Simulation summary

At the GGA-PBEsol level, Al7Co2Cu2 [C2/m] shows a heat of formation of -0.30 eV atom⁻¹.

According to DFT-LDA, Fe3Ta2Zr [P4/mmm] (spins ferromagnetic) (remark: doubtful: it includes the strain energy of another functional's geometry) has a heat of formation of -0.18 eV atom⁻¹.

According to SevenNet-0 (machine-learned potential), Zr2Hf2O [P4/mmm] has a heat of formation of -1.06 eV atom⁻¹.

According to r²SCAN, Nb2TiCaO8 [I-4m2] has a heat of formation of -2.92 eV atom⁻¹.

According to HSE, ZnAuCuPd2 [Cmcm] has a heat of formation of -0.41 eV atom⁻¹.

At the MACE-MPA-0 (machine-learned potential) level, Zn5Se4Te [I4/mmm] shows a heat of formation of -0.37 eV atom⁻¹.

According to HSE, TaLaN2O [P3221] has a heat of formation of -2.12 eV atom⁻¹.

At the r²SCAN level, LaYSi2O7 [C2/c] (C2 order with 33% unlike pairs) shows a heat of formation of -3.50 eV atom⁻¹.

At the PET-OMat-S (machine-learned potential) level, Zn3Pt12Cr [P4/mmm] shows a heat of formation of -0.32 eV atom⁻¹.

According to r²SCAN, Ag5Cu4 [I4/mmm] has a heat of formation of 0.11 eV atom⁻¹.

At the GGA-PBEsol level, Fe4ULiSb4 [Cmmm] shows a heat of formation of 0.04 eV atom⁻¹.

At the r2SCAN-L level, Ni2PtFe2Mn [C2/m] (remark: doubtful: it includes the strain energy of another functional's geometry) shows a heat of formation of -0.12 eV atom⁻¹.

According to HSE, MgSiBi2 [P4/mmm] (remark: doubtful: it includes the strain energy of another functional's geometry) has a heat of formation of 0.32 eV atom⁻¹.

According to vdW-DF-C09, IrZnF6 [R-3] (remark: doubtful: it includes the strain energy of another functional's geometry) has a heat of formation of -1.90 eV atom⁻¹.

According to optB88-vdW, BiAu4Ca2Ba2Sb3 [Cm] (remark: doubtful: it includes the strain energy of another functional's geometry) has a heat of formation of -0.86 eV atom⁻¹.

According to r2SCAN+rVV10, SiGe8C [R3m] (remark: doubtful: it includes the strain energy of another functional's geometry) has a heat of formation of 0.28 eV atom⁻¹.